Relaxed structures from a DFT study of these cases:
- C on O's site with added H near the interface of amorphous HfO2 on amorphous InGaZn4O7
- C on O's site near the interface of amorphous HfO2 on amorphous InGaZn4O7

They can include metastable forms and reference structures, such as a clean host or a free molecule. Learned potentials proposed many of the starting structures, and made any amorphous part.

A periodic cell (CGa11Hf40In11O156Zn44, charge +3, net moment 1 μB), relaxed in r2SCAN:
263
Lattice="11 0 0 0 11 0 0 0 26.5684" pbc="T T T"
O 4.392 8.623 0.153
O 10.955 7.119 0.541
O 2.957 6.481 0.663
In 1.49 2.503 0.848
O 6.797 8.978 0.893
O 9.725 9.503 0.851
Zn 0.174 10.777 1.048
Zn 7.348 7.115 1.1
O 6.188 5.554 1.3
Zn 5.926 1.792 1.402
Zn 2.849 8.37 1.426
O 1.302 4.463 1.484
O 1.863 9.964 1.534
O 5.178 10.983 1.528
In 8.007 10.524 1.567
Zn 4.438 6.012 1.942
O 10.887 1.554 2.032
Zn 10.182 7.947 2.147
Zn 3.339 0.059 2.154
O 7.82 1.434 2.34
O 2.65 1.863 2.479
Zn 5.559 9.157 2.469
O 5.449 3.226 2.589
O 8.957 4.118 2.606
Zn 6.983 4.347 2.614
Ga 9.332 2.353 2.756
O 8.45 7.255 2.774
O 4.277 7.81 2.862
Zn 1.499 5.158 3.224
O 3.474 5.426 3.604
O 0.152 6.513 3.632
O 7.062 9.947 3.574
Zn 1.016 1.842 3.709
In 3.769 3.211 3.719
O 10.264 9.186 3.885
In 9.123 5.684 4.048
O 4.019 10.606 4.016
Zn 5.825 0.251 4.351
Zn 8.242 8.668 4.394
O 9.988 1.895 4.518
O 1.762 3.511 4.474
O 7.172 4.863 4.542
Ga 3.616 7.097 4.512
O 2.201 8.39 4.545
Ga 0.42 7.976 4.725
Zn 10.143 10.953 4.688
O 5.069 2.075 5.039
O 1.278 0.307 5.105
Ga 2.754 10.061 5.149
Zn 6.431 3.359 5.394
O 8.281 7.193 5.666
O 10.09 4.962 5.832
O 4.968 7.306 5.793
Zn 1.097 4.684 5.931
Zn 6.592 6.177 5.893
Zn 9.593 3.08 6.087
O 8.929 10.395 6.1
O 2.358 6.138 6.242
O 6.029 10.833 6.386
O 0.09 7.958 6.535
Ga 1.192 1.38 6.626
Zn 4.686 1.297 6.745
O 7.798 2.419 6.722
Zn 5.384 8.986 6.722
O 5.534 4.614 6.826
Ga 7.717 0.501 6.904
O 3.324 9.513 6.861
O 0.48 3.018 6.988
Zn 4.007 5.698 7.134
In 9.523 6.556 7.272
Zn 10.231 9.578 7.348
O 2.86 1.153 7.407
Zn 1.952 7.689 7.499
O 0.068 0.364 7.712
O 7.866 5.433 8.146
In 6.666 3.633 8.35
O 6.434 8.32 8.342
Ga 2.676 10.471 8.421
O 5.259 2.036 8.48
O 7.733 0.254 8.729
Zn 0.735 3.915 8.738
O 10.833 5.629 8.683
O 3.6 6.991 8.7
O 9.488 8.405 8.774
O 1.459 9.119 8.796
O 2.659 4.14 8.966
Zn 3.343 2.348 9.177
Ga 0.24 1.013 9.408
Zn 4.737 8.4 9.411
Zn 5.775 0.528 9.547
O 4.218 10.261 9.546
In 6.909 6.433 9.638
In 7.765 9.329 9.717
O 2.032 0.764 9.834
O 10.722 2.697 9.972
O 5.515 4.849 10.009
In 3.546 5.559 10.194
In 0.018 9.055 10.338
Zn 8.224 1.244 10.445
O 7.361 2.992 10.369
Ga 10.405 5.979 10.391
O 10.147 0.007 10.505
O 5.96 7.801 10.864
O 4.058 2.084 11.038
O 8.653 5.943 11.014
O 0.581 7.195 11.061
O 6.857 10.878 11.07
Zn 5.568 3.289 11.335
O 8.926 8.781 11.449
In 3.347 10.858 11.468
Zn 8.277 4.13 11.578
O 1.76 4.391 11.556
Zn 10.634 2.057 11.787
C 0.661 4.832 11.767
O 1.611 9.719 11.92
O 3.65 6.553 12.128
Zn 2.086 7.863 12.203
Zn 9.199 10.487 12.308
O 8.912 1.47 12.391
Zn 2.773 2.36 12.431
O 4.675 9.596 12.531
Zn 8.36 7.362 12.624
Ga 5.122 7.793 12.61
Zn 6.314 10.727 12.942
O 1 1.726 12.982
O 5.182 3.994 13.138
O 6.593 6.963 13.413
O 3.714 0.828 13.45
O 8.26 4.044 13.47
Zn 0.29 5.657 13.576
Zn 3.661 5.105 13.745
Zn 1.038 10.761 13.737
O 6.494 1.595 13.838
O 1.407 7.189 13.845
Zn 6.57 5.033 13.94
O 10.186 9.939 13.856
Ga 8.232 2.248 14.008
O 9.595 6.626 13.999
O 2.87 3.253 14.172
O 7.215 9.557 14.219
Zn 10.758 8.194 14.522
Zn 4.037 10.165 14.608
Hf 4.766 2.196 14.7
O 4.508 8.101 14.65
O 10.815 4.206 14.78
O 2.15 9.634 14.942
Hf 1.093 2.662 14.986
O 9.363 1.477 15.237
O 3.039 5.696 15.449
Hf 8.745 10.265 15.404
Hf 9.202 5.223 15.547
O 1.055 0.827 15.582
O 7.226 5.837 15.628
Hf 2.562 7.662 15.569
Hf 6.487 7.81 15.561
O 4.703 0.658 16.016
O 4.989 3.728 16.018
O 8.453 8.301 16.134
O 8.104 3.638 16.155
O 0.65 7.668 16.247
O 7.49 0.424 16.479
O 10.364 9.855 16.514
O 1.819 3.28 16.746
O 5.337 6.592 16.995
O 5.826 9.112 16.966
Hf 1.364 10.335 16.959
Hf 3.319 4.624 17.181
O 2.899 8.844 17.249
Hf 8.68 1.984 17.293
O 9.747 6.001 17.268
Hf 6.529 4.666 17.406
Hf 10.152 8.015 17.574
Hf 5.822 0.083 17.665
O 1.986 0.783 18.111
O 10.161 3.473 18.062
O 10.195 0.961 18.226
Hf 4.472 7.928 18.237
O 2.941 6.287 18.267
O 7.22 2.909 18.352
Hf 0.864 2.34 18.529
O 4.838 4.268 18.501
O 7.581 5.751 18.733
O 0.316 9.465 18.676
O 7.558 0.404 18.913
O 8.717 8.705 18.903
O 4.787 9.881 18.99
O 2.28 3.859 19.146
O 5.082 1.495 19.2
Hf 9.438 5.057 19.244
O 0.319 6.97 19.337
Hf 9.378 10.612 19.599
O 5.637 7.435 19.847
Hf 4.149 3.237 20.116
Hf 1.804 5.708 20.099
Hf 7.644 7.756 20.336
Hf 7.18 1.998 20.35
O 8.598 3.639 20.432
Hf 1.074 8.789 20.411
O 0.613 2.019 20.511
O 2.389 10.341 20.545
O 2.773 7.585 20.601
Hf 4.342 10.985 20.561
O 10.919 4.7 20.708
O 8.982 1.147 20.833
O 8.958 6.429 20.902
O 5.861 3.43 21.105
O 10.874 10.369 21.076
O 3.317 1.687 21.189
O 3.519 4.978 21.179
O 8.345 9.544 21.272
O 6.161 0.518 21.415
Hf 10.006 2.745 21.604
Hf 4.674 7.415 21.693
Hf 1.571 0.727 21.852
O 4.681 9.474 21.913
O 10.933 8.005 22.072
O 6.693 8.026 22.182
O 1.382 5.962 22.298
Hf 10.185 5.927 22.481
O 5.722 5.903 22.627
O 7.815 2.531 22.662
Hf 6.552 10.074 22.764
O 10.823 1.177 22.947
Hf 9.869 9.883 22.868
O 1.7 3.264 22.953
Hf 6.522 4.091 22.972
O 1.645 9.727 22.988
Hf 2.925 4.688 23.147
O 10.275 3.973 23.206
O 8.252 5.513 23.411
O 3.543 7.289 23.363
Hf 1.514 7.72 23.482
O 4.604 3.499 23.627
O 8.266 10.903 23.567
O 2.361 1.005 23.778
O 8.816 8.287 23.787
Hf 7.092 7.089 24.106
O 5.712 0.588 24.222
Hf 0.527 2.484 24.505
O 10.93 6.723 24.465
O 6.018 8.89 24.521
Hf 7.745 1.533 24.661
O 10.788 9.671 24.727
Hf 4.053 1.902 24.854
Zn 9.129 4.168 24.915
O 2.433 5.699 24.859
O 7.181 3.605 24.961
Hf 1.844 10.444 24.995
O 9.534 2.107 25.106
O 5.582 6.119 25.246
O 2.145 8.429 25.293
Hf 3.903 7.177 25.473
O 2.391 2.931 25.582
Hf 9.84 8.101 25.641
O 10.971 4.116 25.744
O 3.654 0.044 25.778
O 8.187 6.986 25.903
O 0.816 0.886 26.049
Hf 5.547 10.195 26.072
O 7.261 0.429 26.33
Zn 5.898 4.412 26.253
O 5.112 2.613 26.371
Hf 1.091 5.634 26.422

A periodic cell (CGa11Hf40In11O156Zn44, charge +3, net moment 1 μB), relaxed in r2SCAN:
263
Lattice="11 0 0 0 11 0 0 0 26.5684" pbc="T T T"
O 4.375 8.614 0.155
O 10.958 7.107 0.537
O 2.949 6.461 0.662
In 1.482 2.482 0.852
O 6.779 8.956 0.894
O 9.716 9.485 0.855
Zn 0.167 10.759 1.044
Zn 7.327 7.089 1.077
O 6.171 5.529 1.308
Zn 5.91 1.762 1.397
Zn 2.832 8.345 1.431
O 1.296 4.445 1.48
O 5.163 10.955 1.539
O 1.839 9.933 1.567
In 7.993 10.495 1.569
O 10.871 1.531 2.032
Zn 4.42 5.989 1.951
Zn 10.187 7.93 2.142
Zn 3.325 0.022 2.168
O 7.79 1.394 2.36
O 2.632 1.824 2.481
Zn 5.539 9.12 2.472
O 5.415 3.19 2.582
O 8.922 4.061 2.59
Zn 6.948 4.301 2.615
O 8.447 7.22 2.736
Ga 9.312 2.299 2.767
O 4.242 7.785 2.862
Zn 1.495 5.14 3.217
O 3.464 5.396 3.618
O 0.137 6.483 3.635
O 7.054 9.91 3.577
Zn 0.997 1.781 3.711
In 3.747 3.174 3.722
O 10.242 9.147 3.9
In 9.088 5.637 3.997
O 4.008 10.566 4.032
Zn 8.213 8.595 4.346
Zn 5.818 0.217 4.351
O 9.962 1.819 4.527
O 1.738 3.467 4.457
Ga 3.627 7.061 4.541
O 7.141 4.808 4.551
O 2.191 8.343 4.602
Ga 0.402 7.943 4.735
Zn 10.122 10.884 4.766
O 5.049 2.026 5.035
O 1.27 0.277 5.136
Ga 2.744 10.027 5.169
Zn 6.416 3.298 5.395
O 8.239 7.127 5.602
O 5.018 7.361 5.724
O 10.066 4.881 5.757
Zn 1.07 4.644 5.892
Zn 6.503 6.115 5.892
Zn 9.583 3.009 6.084
O 8.996 10.311 6.243
O 2.356 6.068 6.259
O 6.054 10.814 6.392
Ga 1.186 1.376 6.646
O 0.076 7.896 6.553
O 7.796 2.365 6.733
Zn 5.412 8.97 6.7
Zn 4.696 1.26 6.754
O 5.445 4.54 6.824
Ga 7.746 0.441 6.945
O 3.305 9.498 6.893
O 0.473 3.018 6.993
In 9.488 6.448 7.135
Zn 3.776 5.315 7.307
O 2.862 1.164 7.424
Zn 1.998 7.663 7.483
Zn 10.361 9.507 7.479
O 0.091 0.372 7.76
O 7.781 5.438 8.058
In 6.658 3.615 8.33
O 6.445 8.353 8.359
Ga 2.652 10.485 8.431
O 5.254 2.024 8.482
Zn 0.688 3.987 8.738
O 10.759 5.655 8.653
O 3.549 6.988 8.74
O 7.732 0.228 8.775
O 1.381 9.136 8.758
O 2.688 4.196 8.864
O 9.481 8.168 8.931
Zn 3.339 2.365 9.167
Zn 4.706 8.409 9.384
Ga 0.233 1.067 9.455
O 4.207 10.271 9.544
Zn 5.785 0.533 9.559
In 6.815 6.459 9.556
In 7.745 9.336 9.819
O 2.026 0.757 9.865
O 10.711 2.744 9.925
O 5.463 4.867 9.991
Ga 10.091 6.651 10.011
O 7.373 3.057 10.35
In 3.509 5.58 10.257
O 10.124 10.983 10.443
Zn 8.244 1.307 10.451
In 0.202 9.203 10.503
O 8.557 6.084 10.925
O 5.944 7.849 10.855
O 4.062 2.127 11.024
O 0.46 7.208 11.101
O 6.86 10.963 11.11
Zn 5.591 3.323 11.331
O 1.821 4.325 11.483
Zn 8.338 4.258 11.487
O 8.922 8.883 11.519
In 3.41 10.902 11.478
Zn 10.673 2.546 11.877
C 0.726 4.449 11.973
O 1.708 9.717 11.952
O 3.663 6.581 12.163
Zn 2.104 7.834 12.2
O 9.026 1.605 12.328
Zn 9.307 10.635 12.292
Zn 2.789 2.359 12.445
Zn 8.322 7.439 12.621
Ga 5.126 7.84 12.61
O 4.709 9.643 12.551
O 1.004 1.743 12.986
Zn 6.349 10.762 12.973
O 5.207 4.028 13.133
Zn 0.197 5.779 13.347
O 8.287 4.117 13.395
O 6.581 7.006 13.416
O 3.756 0.87 13.452
O 6.54 1.644 13.826
Zn 3.703 5.127 13.794
O 1.384 7.23 13.835
Zn 1.033 10.867 13.796
Ga 8.272 2.32 13.938
Zn 6.606 5.072 13.916
O 10.208 10 13.854
O 9.582 6.694 13.961
O 2.897 3.289 14.17
O 7.202 9.581 14.258
Zn 10.755 8.245 14.519
Zn 4.059 10.208 14.631
Hf 4.809 2.235 14.697
O 10.849 4.288 14.712
O 4.506 8.149 14.662
O 2.153 9.713 14.949
Hf 1.115 2.743 14.993
O 9.354 1.516 15.191
Hf 8.752 10.305 15.401
Hf 9.249 5.284 15.52
O 3.056 5.753 15.47
Hf 2.554 7.712 15.536
O 1.042 0.914 15.628
O 7.255 5.875 15.609
Hf 6.503 7.842 15.56
O 4.745 0.695 16.008
O 5.01 3.776 16.002
O 8.149 3.696 16.118
O 8.478 8.327 16.125
O 0.651 7.72 16.237
O 7.531 0.449 16.514
O 10.367 9.903 16.516
O 1.84 3.342 16.753
O 5.356 6.603 16.995
O 5.847 9.133 16.977
Hf 1.368 10.372 16.965
Hf 8.722 2.043 17.239
Hf 3.34 4.678 17.199
O 2.904 8.86 17.235
O 9.769 6.033 17.259
Hf 6.55 4.687 17.378
Hf 10.159 8.047 17.569
Hf 5.843 0.104 17.681
O 10.188 3.51 18.029
O 1.999 0.813 18.124
O 10.184 0.997 18.235
Hf 4.485 7.952 18.223
O 7.227 2.888 18.298
O 2.968 6.317 18.314
Hf 0.874 2.368 18.532
O 4.862 4.276 18.495
O 7.594 5.753 18.716
O 0.329 9.486 18.67
O 8.728 8.711 18.909
O 7.519 0.354 18.964
O 4.77 9.905 18.983
O 5.091 1.513 19.207
O 2.289 3.882 19.158
Hf 9.453 5.081 19.234
O 0.322 6.983 19.338
Hf 9.369 10.63 19.594
O 5.634 7.454 19.846
Hf 4.158 3.255 20.113
Hf 1.801 5.725 20.12
Hf 7.175 1.997 20.329
Hf 7.644 7.772 20.34
O 8.606 3.632 20.388
Hf 1.067 8.806 20.416
O 0.599 2.037 20.509
O 2.384 10.359 20.551
Hf 4.338 10.998 20.564
O 10.912 4.714 20.71
O 2.747 7.598 20.655
O 8.969 1.148 20.839
O 8.947 6.432 20.903
O 5.872 3.439 21.1
O 10.864 10.378 21.075
O 3.313 1.706 21.179
O 3.53 4.994 21.189
O 8.341 9.548 21.28
O 6.149 0.539 21.431
Hf 9.985 2.753 21.605
Hf 4.671 7.412 21.694
Hf 1.564 0.749 21.847
O 4.677 9.478 21.907
O 10.929 8.002 22.067
O 6.687 8.031 22.185
O 1.378 5.947 22.307
Hf 10.177 5.933 22.485
O 5.729 5.905 22.633
O 7.834 2.548 22.661
Hf 6.543 10.081 22.764
O 10.815 1.179 22.947
O 1.696 3.247 22.949
Hf 9.865 9.884 22.868
Hf 6.521 4.088 22.972
O 1.626 9.725 22.983
Hf 2.919 4.674 23.148
O 10.274 3.975 23.207
O 8.249 5.509 23.413
O 3.551 7.287 23.371
Hf 1.521 7.716 23.467
O 4.601 3.491 23.625
O 8.26 10.903 23.573
O 2.364 0.995 23.772
O 8.818 8.277 23.782
Hf 7.086 7.088 24.102
O 5.705 0.586 24.226
Hf 0.516 2.481 24.506
O 10.934 6.723 24.459
O 6.017 8.89 24.523
Hf 7.738 1.527 24.67
O 10.775 9.675 24.733
Hf 4.045 1.892 24.853
Zn 9.119 4.166 24.912
O 2.434 5.685 24.858
O 7.172 3.598 24.963
Hf 1.834 10.436 24.984
O 9.526 2.101 25.112
O 5.582 6.117 25.254
O 2.137 8.423 25.284
Hf 3.896 7.165 25.476
O 2.38 2.922 25.582
Hf 9.841 8.092 25.636
O 10.96 4.111 25.74
O 3.643 0.035 25.78
O 8.188 6.977 25.896
O 0.811 0.874 26.05
Hf 5.533 10.183 26.076
O 7.248 0.42 26.339
Zn 5.886 4.4 26.251
O 5.104 2.6 26.37
Hf 1.089 5.62 26.417

A periodic cell (CGa11Hf40In11O156Zn44, charge +3, net moment 1 μB), relaxed in r2SCAN:
263
Lattice="11 0 0 0 11 0 0 0 26.5684" pbc="T T T"
O 4.436 8.613 0.055
O 2.973 6.481 0.596
O 10.978 7.141 0.573
In 1.55 2.514 0.827
O 6.825 8.999 0.864
O 9.731 9.531 0.867
Zn 0.172 10.82 1.017
Zn 7.347 7.124 1.082
O 6.188 5.561 1.299
Zn 2.838 8.403 1.255
Zn 5.885 1.801 1.417
O 1.35 4.487 1.403
O 1.854 9.975 1.499
O 5.168 10.984 1.528
In 8.01 10.565 1.552
Zn 4.418 6.008 1.887
O 10.881 1.596 2.004
Zn 3.33 0.032 2.186
Zn 10.161 7.992 2.16
O 7.798 1.478 2.3
Zn 5.598 9.193 2.421
O 2.637 1.841 2.487
O 5.375 3.247 2.584
O 8.9 4.134 2.64
Zn 6.927 4.329 2.633
Ga 9.318 2.373 2.745
O 4.276 7.875 2.714
O 8.432 7.286 2.774
Zn 1.508 5.243 3.102
O 3.443 5.517 3.609
O 7.049 9.989 3.574
Zn 0.982 1.811 3.706
In 3.716 3.238 3.728
O 0.127 6.45 3.756
O 10.25 9.172 3.917
In 8.999 5.71 4.067
O 3.943 10.568 4.068
O 1.692 3.551 4.344
Zn 5.749 0.221 4.389
Ga 3.717 7.24 4.359
Zn 8.193 8.696 4.42
O 9.949 1.882 4.506
O 7.04 4.874 4.56
O 2.189 8.329 4.652
Zn 10.102 10.944 4.734
Ga 0.386 7.963 4.785
O 4.977 2.087 5.067
O 1.22 0.306 5.181
Ga 2.691 10.044 5.24
Zn 6.348 3.364 5.45
Zn 0.84 4.711 5.62
O 8.151 7.21 5.669
O 4.922 7.4 5.715
O 9.896 4.953 5.844
Zn 6.429 6.182 5.912
Zn 9.505 3.04 6.103
O 8.896 10.401 6.156
O 5.962 10.835 6.396
O 0.005 7.984 6.584
Ga 1.116 1.391 6.711
O 7.718 2.402 6.748
O 2.008 5.815 6.744
Zn 4.606 1.281 6.772
Zn 5.299 8.987 6.781
O 0.414 3.049 6.927
O 5.427 4.642 6.894
Ga 7.645 0.476 6.96
O 3.259 9.515 6.95
In 9.377 6.606 7.277
O 2.785 1.132 7.478
Zn 3.776 5.412 7.463
Zn 10.174 9.608 7.462
Zn 1.758 7.567 7.719
O 10.95 0.457 7.826
Zn 1.091 4.479 8.13
O 7.8 5.411 8.191
In 6.591 3.624 8.391
O 6.3 8.291 8.359
O 5.202 2.017 8.501
Ga 2.622 10.435 8.503
O 10.776 5.771 8.642
O 7.625 0.216 8.775
O 9.376 8.409 8.849
O 3.436 6.936 8.92
O 1.289 9.152 8.87
O 2.768 4.146 8.962
Zn 3.313 2.328 9.224
Zn 4.627 8.354 9.501
Zn 5.72 0.509 9.583
Ga 0.24 0.891 9.568
In 6.751 6.439 9.619
O 4.135 10.244 9.639
In 7.654 9.317 9.836
O 1.995 0.81 9.914
O 10.905 2.993 9.878
O 5.404 4.868 10.097
O 7.324 2.973 10.376
Ga 10.254 5.879 10.351
O 9.992 0.089 10.538
In 3.348 5.494 10.495
In 10.896 8.926 10.472
Zn 8.178 1.224 10.591
C 10.587 3.683 10.816
O 6.089 7.957 10.888
O 8.509 5.985 10.985
O 3.983 2.093 11.094
O 6.799 10.92 11.132
O 0.419 6.96 11.247
Zn 5.49 3.284 11.38
O 8.969 8.883 11.543
Zn 8.089 4.196 11.601
In 3.322 10.974 11.58
O 1.542 9.724 11.871
O 2.099 4.614 12.043
O 3.75 6.827 12.14
Zn 2.17 7.971 12.222
Zn 2.579 2.667 12.367
Zn 9.348 10.618 12.413
O 8.852 1.527 12.557
Zn 8.38 7.372 12.598
Ga 5.202 7.92 12.64
O 4.693 9.695 12.597
Zn 10.382 2.678 12.655
O 0.964 1.687 12.988
Zn 0.595 5.626 13.047
Zn 6.352 10.777 13.022
O 5.064 4.01 13.159
O 6.624 6.997 13.42
O 3.631 0.864 13.505
O 8.126 4.064 13.468
Zn 3.404 5.081 13.617
O 9.722 6.544 13.795
O 1.49 7.174 13.819
Zn 1.087 10.794 13.751
O 6.423 1.62 13.87
O 10.267 9.896 13.932
Zn 6.405 5.072 13.961
O 10.807 4.047 14.207
Ga 8.097 2.292 14.253
O 2.84 3.173 14.333
O 7.254 9.565 14.257
Zn 10.808 8.073 14.443
Zn 4.073 10.218 14.639
Hf 4.683 2.212 14.715
O 4.583 8.164 14.704
O 2.2 9.641 14.904
Hf 1.08 2.605 15.046
Hf 9.232 5.148 15.24
O 9.473 1.468 15.257
O 3.083 5.699 15.435
Hf 8.828 10.246 15.43
Hf 2.656 7.673 15.504
Hf 6.571 7.817 15.543
O 1.086 0.78 15.638
O 7.298 5.813 15.57
O 8.128 3.514 15.99
O 5.038 3.746 16.042
O 4.71 0.666 16.053
O 8.546 8.246 16.067
O 0.723 7.835 16.223
O 7.526 0.462 16.421
O 10.317 9.886 16.7
O 1.77 3.329 16.775
O 9.819 5.887 16.945
O 5.424 6.601 16.969
O 5.954 9.115 16.996
Hf 1.375 10.223 16.952
Hf 3.356 4.639 17.158
O 2.998 8.826 17.202
Hf 8.748 1.957 17.318
Hf 6.601 4.698 17.355
Hf 10.185 7.88 17.524
Hf 5.876 0.093 17.63
O 10.219 3.432 18.014
O 2.007 0.689 18.123
Hf 4.555 7.949 18.193
O 10.265 0.948 18.287
O 7.323 2.996 18.322
O 2.989 6.287 18.277
Hf 0.928 2.277 18.515
O 4.917 4.341 18.483
O 7.739 5.844 18.643
O 0.479 9.233 18.715
O 7.644 0.474 18.851
O 8.795 8.678 18.882
O 4.825 9.909 18.977
O 2.348 3.843 19.134
Hf 9.575 5.056 19.137
O 0.151 6.588 19.087
O 5.178 1.534 19.18
Hf 9.405 10.587 19.593
O 5.667 7.405 19.825
Hf 4.228 3.283 20.076
Hf 1.807 5.679 20.055
Hf 7.251 2.049 20.327
Hf 7.701 7.696 20.269
O 8.674 3.655 20.409
O 0.656 2.041 20.503
Hf 1.204 8.925 20.514
Hf 4.439 0.04 20.552
O 2.745 7.558 20.62
O 2.475 10.43 20.627
O 10.957 4.661 20.738
O 9.014 1.146 20.832
O 8.985 6.389 20.901
O 5.93 3.477 21.087
O 10.905 10.423 21.059
O 3.407 1.75 21.161
O 3.523 4.951 21.19
O 8.38 9.537 21.247
O 6.247 0.541 21.395
Hf 10.04 2.757 21.585
Hf 4.723 7.409 21.674
Hf 1.641 0.857 21.877
O 4.775 9.476 21.853
O 10.985 7.966 22.025
O 6.758 7.989 22.138
O 1.404 5.907 22.305
Hf 10.206 5.903 22.447
O 5.739 5.912 22.63
O 7.848 2.555 22.655
Hf 6.663 10.034 22.681
O 1.675 3.112 22.869
Hf 9.96 9.903 22.876
O 10.862 1.15 22.982
Hf 6.536 4.1 22.97
O 1.571 9.697 22.97
Hf 2.879 4.572 23.11
O 10.295 3.959 23.219
O 8.28 5.507 23.419
O 3.595 7.393 23.351
Hf 1.551 7.671 23.464
O 8.326 10.91 23.539
O 4.61 3.487 23.602
O 2.508 0.923 23.747
O 8.88 8.293 23.774
Hf 7.148 7.105 24.089
O 5.739 0.623 24.217
Hf 0.477 2.494 24.528
O 10.968 6.731 24.491
O 6.114 8.926 24.468
Hf 7.758 1.525 24.627
Hf 4.095 1.882 24.845
O 2.453 5.705 24.773
O 10.793 9.723 24.774
Zn 9.114 4.19 24.911
O 7.178 3.591 24.959
Hf 1.87 10.434 24.976
O 9.531 2.115 25.144
O 5.64 6.123 25.232
O 2.143 8.418 25.289
Hf 3.949 7.152 25.409
O 2.38 2.953 25.499
Hf 9.871 8.125 25.649
O 10.955 4.151 25.733
O 3.677 0.044 25.797
O 8.219 7.01 25.902
O 0.857 0.908 26.027
Hf 5.581 10.203 26.024
O 7.277 0.432 26.305
Zn 5.916 4.411 26.252
Hf 1.094 5.676 26.349
O 5.087 2.638 26.392
